substitutional As on the N site at the 180° domain wall lying in the (10-10) plane of wurtzite AlN, zigzag IDB*, defect charge 0 e, 1 defect/185 Å² of domain wall, wall constrained to stay flat while moving by HSE06 on r²SCAN+rVV10 geometries (remark: not checked against measurements) → activation energy of the single wall step that crosses the defect, taken in the easier direction 5.833 eV, barrier to the wall stepping through the defect in the less favourable direction 5.897 eV, overall energy barrier for the domain wall to pass the defect, easier direction 5.997 eV, overall activation energy for the domain wall to cross the defect, harder direction 6.045 eV, barrier to domain-wall motion in the defect-free reference, same wall area 5.947 eV
V_O at the 180° (110) domain wall in orthorhombic Pca2_1 Hf0.5Zr0.5O2, with the tetragonal pattern reversed and the polar layers in register, cations ordered in planes that alternate along c, charge +2, defect at (0.25, 0.25, 0.25) of the non-polar parent's cell, 4-fold O site, one defect per 74 Å² of wall, wall moving with oxygen crossing the cation plane by LDA on r²SCAN+rVV10 geometries (remark: not checked against measurements; depends on the cell's width; a lower path may be missing; uncorrected for its images' field, which can attract the wall) → activation energy of the single wall step that crosses the defect, taken in the easier direction 0.523 eV, barrier to the wall stepping through the defect in the less favourable direction 0.536 eV, overall energy barrier for the domain wall to pass the defect, easier direction 0.523 eV, overall activation energy for the domain wall to cross the defect, harder direction 0.566 eV
zirconium on the niobium sublattice at the 180-degree (11-20) domain wall in R3c-phase LiNbO3, Y-wall geometry, charge state -1, defect at (0.5, 0.5, 0.5) in the paraelectric parent's rhombohedral setting, one defect per 82 Å² of wall area by r²SCAN on r²SCAN+rVV10 geometries (remark: not checked against measurements; uncorrected for its images' field, which can attract the wall) → activation energy of the single wall step that crosses the defect, taken in the easier direction 0.119 eV, barrier to the wall stepping through the defect in the less favourable direction 0.120 eV, overall energy barrier for the domain wall to pass the defect, easier direction 0.319 eV, overall activation energy for the domain wall to cross the defect, harder direction 0.320 eV
Ta_Hf at the 180° domain wall on (010) in polar orthorhombic Hf0.5Zr0.5O2 (space group Pca2_1), Pbca-like wall with tetragonal mode reversed and polar layers in registry, layered cation order along c, q = +1, defect at (0, 0, 0) in the nonpolar parent cell, one defect per 53 Å² of wall, wall motion with O passing through the cation plane by r²SCAN on r²SCAN+rVV10 geometries (remark: not checked against measurements; uncorrected for its images' field, which can attract the wall) → activation energy of the single wall step that crosses the defect, taken in the easier direction 0.859 eV, barrier to the wall stepping through the defect in the less favourable direction 0.862 eV, overall energy barrier for the domain wall to pass the defect, easier direction 0.902 eV, overall activation energy for the domain wall to cross the defect, harder direction 0.903 eV
substitutional In on the Al site at the 180° domain wall lying in the (10-10) plane of wurtzite AlN, zigzag IDB*, defect charge 0 e, 1 defect/185 Å² of domain wall, wall constrained to stay flat while moving by LDA on r²SCAN+rVV10 geometries (remark: not checked against measurements) → activation energy of the single wall step that crosses the defect, taken in the easier direction 5.882 eV, barrier to the wall stepping through the defect in the less favourable direction 5.965 eV, overall energy barrier for the domain wall to pass the defect, easier direction 6.037 eV, overall activation energy for the domain wall to cross the defect, harder direction 6.043 eV, barrier to domain-wall motion in the defect-free reference, same wall area 5.791 eV
La substituting for Hf paired with an O vacancy at the 180° domain wall on (010) in polar orthorhombic (Pca2₁) Hf0.5Zr0.5O2, Pbca-type DW (tetragonal-mode reversal, no polar-layer shift), alternating (001) cation planes, charge state +1, complex at (0, 0, 0) and (0.25, -0.25, 0.25) of the nonpolar parent, 3-coordinate O site, 53 Å² of DW per complex, DW migration with O crossing the cation plane by r²SCAN+rVV10 (remark: not checked against measurements; the defect's form is only metastable; uncorrected for its images' field, which can attract the wall) → activation energy of the single wall step that crosses the defect, taken in the easier direction 0.712 eV, barrier to the wall stepping through the defect in the less favourable direction 0.910 eV, overall energy barrier for the domain wall to pass the defect, easier direction 0.922 eV, overall activation energy for the domain wall to cross the defect, harder direction 0.992 eV
Hf_Zr at the 180° domain wall on (100) in polar orthorhombic ZrO2 (space group Pca2_1), tetragonal order retained and polar layers in registry across the DW, defect charge 0, site (0, 0, 0) of the nonpolar reference cell, 1 defect/51 Å² of DW, DW propagation by intra-tetrahedral O displacement by LDA on r²SCAN+rVV10 geometries (remark: not checked against measurements; the fixed cell favours places midway through a step; depends on the cell's width) → activation energy of the single wall step that crosses the defect, taken in the easier direction 0.236 eV, barrier to the wall stepping through the defect in the less favourable direction 0.237 eV, overall energy barrier for the domain wall to pass the defect, easier direction 0.243 eV, overall activation energy for the domain wall to cross the defect, harder direction 0.244 eV
Sc in place of Hf at the 180° domain wall on (010) in polar orthorhombic (Pca21) HfO2, with the tetragonal pattern kept and the polar layers in register, charge -1, defect at (0, 0, 0) of the non-polar parent's cell, one defect per 53 Å² of wall, wall moving with oxygen staying in its cation tetrahedron by r²SCAN+rVV10 (remark: not checked against measurements; uncorrected for its images' field, which can attract the wall) → activation energy of the single wall step that crosses the defect, taken in the easier direction 0.201 eV, barrier to the wall stepping through the defect in the less favourable direction 0.303 eV, overall energy barrier for the domain wall to pass the defect, easier direction 0.442 eV, overall activation energy for the domain wall to cross the defect, harder direction 0.442 eV
N_O at the 180° domain wall on (010) in polar orthorhombic HfO2 (space group Pca2_1), with the tetragonal pattern reversed and the polar layers in register, which is locally Pbca, at +1% biaxial strain across the polar axis, charge -1, defect at (0.25, 0.25, 0.25) of the non-polar parent's cell, 4-fold O site, one defect per 53 Å² of wall, wall moving with oxygen crossing the cation plane by r²SCAN on r²SCAN+rVV10 geometries (remark: not checked against measurements; uncorrected for its images' field, which can attract the wall) → activation energy of the single wall step that crosses the defect, taken in the easier direction 0.919 eV, barrier to the wall stepping through the defect in the less favourable direction 0.938 eV, overall energy barrier for the domain wall to pass the defect, easier direction 0.989 eV, overall activation energy for the domain wall to cross the defect, harder direction 1.010 eV
Si in place of Hf at the 180° domain wall on (010) in polar orthorhombic (Pca21) HfO2, with the tetragonal pattern reversed and the polar layers in register, which is locally Pbca, charge 0, defect at (0, 0, 0) of the non-polar parent's cell, one defect per 53 Å² of wall, wall moving with oxygen staying in its cation tetrahedron by r²SCAN+rVV10 (remark: not checked against measurements) → activation energy of the single wall step that crosses the defect, taken in the easier direction 1.440 eV, barrier to the wall stepping through the defect in the less favourable direction 1.869 eV, overall energy barrier for the domain wall to pass the defect, easier direction 2.134 eV, overall activation energy for the domain wall to cross the defect, harder direction 2.134 eV, barrier to domain-wall motion in the defect-free reference, same wall area 2.124 eV
Gd substituting for Hf paired with an O vacancy at the 180° domain wall on (010) in polar orthorhombic (Pca2₁) Hf0.5Zr0.5O2, Pbca-type DW (tetragonal-mode reversal, no polar-layer shift), alternating (001) cation planes, charge state +1, complex at (0, 0, 0) and (0.25, -0.25, 0.25) of the nonpolar parent, 3-coordinate O site, 53 Å² of DW per complex, DW migration with O crossing the cation plane by r²SCAN+rVV10 (remark: not checked against measurements; uncorrected for its images' field, which can attract the wall) → activation energy of the single wall step that crosses the defect, taken in the easier direction 0.858 eV, barrier to the wall stepping through the defect in the less favourable direction 1.002 eV, overall energy barrier for the domain wall to pass the defect, easier direction 0.955 eV, overall activation energy for the domain wall to cross the defect, harder direction 1.002 eV
substitutional Zr on the Ga site at the 180° domain wall lying in the (21-30) plane of wurtzite GaN, IDB* wall with one kink per 2.5 unit cells, moving by kink propagation, q = +1, wall area per defect 87 Å² by PBEsol on r²SCAN+rVV10 geometries (remark: not checked against measurements; uncorrected for its images' field, which can attract the wall) → activation energy of the single wall step that crosses the defect, taken in the easier direction 0.736 eV, barrier to the wall stepping through the defect in the less favourable direction 0.741 eV, overall energy barrier for the domain wall to pass the defect, easier direction 1.246 eV, overall activation energy for the domain wall to cross the defect, harder direction 1.268 eV
substitutional Mg on the Zn site at the 180° domain wall lying in the (10-10) plane of wurtzite ZnO, zigzag IDB*, defect charge 0 e, 1 defect/101 Å² of domain wall, wall constrained to stay flat while moving by r²SCAN on r²SCAN+rVV10 geometries (remark: not checked against measurements) → activation energy of the single wall step that crosses the defect, taken in the easier direction 1.492 eV, barrier to the wall stepping through the defect in the less favourable direction 1.505 eV, overall energy barrier for the domain wall to pass the defect, easier direction 1.495 eV, overall activation energy for the domain wall to cross the defect, harder direction 1.505 eV, barrier to domain-wall motion in the defect-free reference, same wall area 1.477 eV
substitutional W on the Ti site at the 180° domain wall lying in the (100) plane of tetragonal BaTiO3, a, b lattice-matched to SrTiO3, defect charge +2 e, position (0.5, 0.5, 0.5) in fractions of the non-polar parent unit cell, 1 defect/65 Å² of domain wall, wall constrained to stay flat while moving by r²SCAN+rVV10 (remark: not checked against measurements; uncorrected for its images' field, which can attract the wall) → activation energy of the single wall step that crosses the defect, taken in the easier direction 0.246 eV, barrier to the wall stepping through the defect in the less favourable direction 0.246 eV, overall energy barrier for the domain wall to pass the defect, easier direction 0.298 eV, overall activation energy for the domain wall to cross the defect, harder direction 0.298 eV
substitutional La on the Al site at the 180° domain wall lying in the (10-10) plane of wurtzite AlN, zigzag IDB*, defect charge 0 e, 1 defect/93 Å² of domain wall, wall constrained to stay flat while moving by r²SCAN+rVV10 (remark: not checked against measurements) → activation energy of the single wall step that crosses the defect, taken in the easier direction 3.476 eV, barrier to the wall stepping through the defect in the less favourable direction 3.521 eV, overall energy barrier for the domain wall to pass the defect, easier direction 3.613 eV, overall activation energy for the domain wall to cross the defect, harder direction 3.666 eV, barrier to domain-wall motion in the defect-free reference, same wall area 3.109 eV
wurtzite ZnO with a proton bonded to O at its 180° (10-10) domain wall, zigzag IDB*, defect charge +1 e, 1 defect/101 Å² of domain wall, wall constrained to stay flat while moving by r²SCAN+rVV10 (remark: not checked against measurements; the defect partly reverses its neighbours; uncorrected for its images' field, which can attract the wall) → activation energy of the single wall step that crosses the defect, taken in the easier direction 0.925 eV, barrier to the wall stepping through the defect in the less favourable direction 1.397 eV, overall energy barrier for the domain wall to pass the defect, easier direction 1.924 eV, overall activation energy for the domain wall to cross the defect, harder direction 1.926 eV
substitutional Y on the Al site at the 180° domain wall lying in the (21-30) plane of wurtzite AlN, IDB* wall with one kink per 2.5 unit cells, moving by kink propagation, q = 0, wall area per defect 123 Å² by r²SCAN on r²SCAN+rVV10 geometries (remark: not checked against measurements) → activation energy of the single wall step that crosses the defect, taken in the easier direction 1.192 eV, barrier to the wall stepping through the defect in the less favourable direction 1.219 eV, overall energy barrier for the domain wall to pass the defect, easier direction 1.627 eV, overall activation energy for the domain wall to cross the defect, harder direction 1.670 eV, barrier to domain-wall motion in the defect-free reference, same wall area 1.519 eV
Y substituting for Al paired with O substituting for N at the 180° domain wall on (10-10) in wurtzite AlN, inversion domain boundary of zigzag IDB* type, charge state +1, defect occupying (0.333, 0.667, 0) and (0.333, 0.667, -0.5) in paraelectric-cell coordinates, wall area per defect 93 Å², wall advancing as a flat plane by LDA on r²SCAN+rVV10 geometries (remark: not checked against measurements; uncorrected for its images' field, which can attract the wall) → activation energy of the single wall step that crosses the defect, taken in the easier direction 3.401 eV, barrier to the wall stepping through the defect in the less favourable direction 3.582 eV, overall energy barrier for the domain wall to pass the defect, easier direction 3.578 eV, overall activation energy for the domain wall to cross the defect, harder direction 3.582 eV
Sc in place of Al at the 180° domain wall on (10-10) in wurtzite AlN, the zigzag inversion boundary IDB*, at +2% biaxial strain across the polar axis, charge 0, one defect per 93 Å² of wall, wall moving held flat by HSE06 on r²SCAN+rVV10 geometries (remark: not checked against measurements) → activation energy of the single wall step that crosses the defect, taken in the easier direction 2.401 eV, barrier to the wall stepping through the defect in the less favourable direction 2.558 eV, overall energy barrier for the domain wall to pass the defect, easier direction 2.624 eV, overall activation energy for the domain wall to cross the defect, harder direction 2.636 eV, barrier to domain-wall motion in the defect-free reference, same wall area 2.491 eV
H_O at the 180° domain wall on (010) in polar orthorhombic HfO2 (space group Pca2_1), locally Pbca wall with tetragonal-mode reversal but no polar-layer shift, moving with O going through the metal plane, one q = +1 defect per 53 Å² of wall, located at (0.25, 0.75, 0.25) in the non-polar parent cell, 3-fold O site by HSE06 on r²SCAN+rVV10 geometries (remark: not checked against measurements; uncorrected for its images' field, which can attract the wall) → activation energy of the single wall step that crosses the defect, taken in the easier direction 0.883 eV, barrier to the wall stepping through the defect in the less favourable direction 0.978 eV, overall energy barrier for the domain wall to pass the defect, easier direction 1.090 eV, overall activation energy for the domain wall to cross the defect, harder direction 1.092 eV
substitutional Si on the Ga site at the 180° domain wall lying in the (10-10) plane of wurtzite GaN, zigzag IDB*, defect charge +1 e, 1 defect/99 Å² of domain wall, wall constrained to stay flat while moving by HSE06 on r²SCAN+rVV10 geometries (remark: not checked against measurements; uncorrected for its images' field, which can attract the wall) → activation energy of the single wall step that crosses the defect, taken in the easier direction 3.806 eV, barrier to the wall stepping through the defect in the less favourable direction 3.963 eV, overall energy barrier for the domain wall to pass the defect, easier direction 3.806 eV, overall activation energy for the domain wall to cross the defect, harder direction 3.963 eV
Al in place of Hf at the 180° domain wall on (010) in polar orthorhombic (Pca21) HfO2, with the tetragonal pattern reversed and the polar layers in register, which is locally Pbca, at +1% biaxial strain across the polar axis, charge -1, defect at (0, 0, 0) of the non-polar parent's cell, one defect per 53 Å² of wall, wall moving with oxygen crossing the cation plane by LDA on r²SCAN+rVV10 geometries (remark: not checked against measurements; uncorrected for its images' field, which can attract the wall) → activation energy of the single wall step that crosses the defect, taken in the easier direction 0.682 eV, barrier to the wall stepping through the defect in the less favourable direction 0.884 eV, overall energy barrier for the domain wall to pass the defect, easier direction 1.082 eV, overall activation energy for the domain wall to cross the defect, harder direction 1.084 eV
Mg substituting for Hf paired with an O vacancy at the 180° domain wall on (010) in polar orthorhombic (Pca2₁) Hf0.5Zr0.5O2, Pbca-type DW (tetragonal-mode reversal, no polar-layer shift), alternating (001) cation planes, charge state 0, complex at (0, 0, 0) and (0.25, -0.25, 0.25) of the nonpolar parent, 3-coordinate O site, 53 Å² of DW per complex, DW migration with O crossing the cation plane by r²SCAN+rVV10 (remark: not checked against measurements) → activation energy of the single wall step that crosses the defect, taken in the easier direction 0.912 eV, barrier to the wall stepping through the defect in the less favourable direction 1.003 eV, overall energy barrier for the domain wall to pass the defect, easier direction 0.973 eV, overall activation energy for the domain wall to cross the defect, harder direction 1.003 eV, barrier to domain-wall motion in the defect-free reference, same wall area 0.743 eV
sodium on the lithium sublattice at the 180-degree (11-20) domain wall in R3c-phase LiNbO3, Y-wall geometry, charge state 0, defect at (0.25, 0.25, 0.25) in the paraelectric parent's rhombohedral setting, one defect per 82 Å² of wall area by r²SCAN on r²SCAN+rVV10 geometries (remark: not checked against measurements) → activation energy of the single wall step that crosses the defect, taken in the easier direction 0.148 eV, barrier to the wall stepping through the defect in the less favourable direction 0.195 eV, overall energy barrier for the domain wall to pass the defect, easier direction 0.241 eV, overall activation energy for the domain wall to cross the defect, harder direction 0.262 eV, barrier to domain-wall motion in the defect-free reference, same wall area 0.214 eV
Y_Hf at the 180° domain wall on (010) in polar orthorhombic Hf0.5Zr0.5O2 (space group Pca2_1), with the tetragonal pattern reversed and the polar layers in register, which is locally Pbca, cations ordered in planes that alternate along c, at +1% biaxial strain across the polar axis, charge -1, defect at (0, 0, 0) of the non-polar parent's cell, one defect per 53 Å² of wall, wall moving with oxygen crossing the cation plane by r²SCAN on r²SCAN+rVV10 geometries (remark: not checked against measurements; uncorrected for its images' field, which can attract the wall) → activation energy of the single wall step that crosses the defect, taken in the easier direction 0.918 eV, barrier to the wall stepping through the defect in the less favourable direction 0.937 eV, overall energy barrier for the domain wall to pass the defect, easier direction 0.918 eV, overall activation energy for the domain wall to cross the defect, harder direction 0.937 eV
substitutional C on the N site at the 180° domain wall lying in the (10-10) plane of wurtzite AlN, IDB* (zigzag), biaxial (0001) strain of +4%, defect charge state -1, areal density on the wall 1/(94 Å²), wall motion with no bowing or kinks allowed by r²SCAN+rVV10 (remark: not checked against measurements; uncorrected for its images' field, which can attract the wall) → activation energy of the single wall step that crosses the defect, taken in the easier direction 1.890 eV, barrier to the wall stepping through the defect in the less favourable direction 1.908 eV, overall energy barrier for the domain wall to pass the defect, easier direction 2.064 eV, overall activation energy for the domain wall to cross the defect, harder direction 2.091 eV
Pb vacancy at the 180° domain wall on (110) in tetragonal PbTiO3, coherently strained on SrTiO3, defect in the -2 charge state at (0, 0, 0) of the non-polar reference cell, areal defect density on the wall 1/91 Å⁻² by LDA on r²SCAN+rVV10 geometries (remark: not checked against measurements; uncorrected for its images' field, which can attract the wall; may not be converged with the cell's length) → activation energy of the single wall step that crosses the defect, taken in the easier direction 0.261 eV, barrier to the wall stepping through the defect in the less favourable direction 0.263 eV, overall energy barrier for the domain wall to pass the defect, easier direction 0.484 eV, overall activation energy for the domain wall to cross the defect, harder direction 0.484 eV
proton bonded to O at the 180° domain wall on (010) in polar orthorhombic (Pca2₁) ZrO2, tetragonal mode preserved across the wall, polar layers in registry, charge state +1, defect at (0.25, 0.25, 0.25) in the nonpolar parent cell, 4-fold coordinated O site, one defect per 54 Å² of wall, wall motion with O remaining inside its cation tetrahedron by r²SCAN on r²SCAN+rVV10 geometries (remark: not checked against measurements; the proton changes its anion as the wall passes; a lower form on the path isn't counted; a well on the path isn't counted; uncorrected for its images' field, which can attract the wall; the defect changes its form as the wall passes) → activation energy of the single wall step that crosses the defect, taken in the easier direction 0.682 eV, barrier to the wall stepping through the defect in the less favourable direction 0.683 eV
Gd_Zr at the 180° domain wall on (010) in polar orthorhombic ZrO2 (space group Pca2_1), tetragonal order retained and polar layers in registry across the DW, defect charge -1, site (0, 0, 0) of the nonpolar reference cell, 1 defect/54 Å² of DW, DW propagation by intra-tetrahedral O displacement by r²SCAN on r²SCAN+rVV10 geometries (remark: not checked against measurements; the wall slides freely from some places; uncorrected for its images' field, which can attract the wall) → activation energy of the single wall step that crosses the defect, taken in the easier direction 0.091 eV, barrier to the wall stepping through the defect in the less favourable direction 0.190 eV, overall energy barrier for the domain wall to pass the defect, easier direction 0.232 eV, overall activation energy for the domain wall to cross the defect, harder direction 0.309 eV
Nb_Hf at the 180° domain wall on (010) in polar orthorhombic HfO2 (space group Pca2_1), opposite tetragonal-mode signs in the two domains, no polar-layer offset (locally Pbca), q = +1, defect at nonpolar parent coordinates (0, 0, 0), 53 Å² of DW per defect, DW motion with O crossing the cation plane by PBEsol on r²SCAN+rVV10 geometries (remark: not checked against measurements; uncorrected for its images' field, which can attract the wall) → activation energy of the single wall step that crosses the defect, taken in the easier direction 0.817 eV, barrier to the wall stepping through the defect in the less favourable direction 0.824 eV, overall energy barrier for the domain wall to pass the defect, easier direction 0.932 eV, overall activation energy for the domain wall to cross the defect, harder direction 0.932 eV
substitutional Mn on the Ti site at the 180° domain wall lying in the (100) plane of tetragonal PbTiO3, a, b lattice-matched to SrTiO3, defect charge 0 e, position (0.5, 0.5, 0.5) in fractions of the non-polar parent unit cell, 1 defect/65 Å² of domain wall, wall constrained to stay flat while moving by PBEsol on r²SCAN+rVV10 geometries (remark: not checked against measurements) → activation energy of the single wall step that crosses the defect, taken in the easier direction 0.358 eV, barrier to the wall stepping through the defect in the less favourable direction 0.358 eV, overall energy barrier for the domain wall to pass the defect, easier direction 0.422 eV, overall activation energy for the domain wall to cross the defect, harder direction 0.422 eV, barrier to domain-wall motion in the defect-free reference, same wall area 0.317 eV
substitutional B on the Ga site at the 180° domain wall lying in the (10-10) plane of wurtzite GaN, zigzag IDB*, defect charge 0 e, 1 defect/99 Å² of domain wall, wall constrained to stay flat while moving by LDA on r²SCAN+rVV10 geometries (remark: not checked against measurements) → activation energy of the single wall step that crosses the defect, taken in the easier direction 3.236 eV, barrier to the wall stepping through the defect in the less favourable direction 3.252 eV, overall energy barrier for the domain wall to pass the defect, easier direction 3.636 eV, overall activation energy for the domain wall to cross the defect, harder direction 3.636 eV, barrier to domain-wall motion in the defect-free reference, same wall area 3.459 eV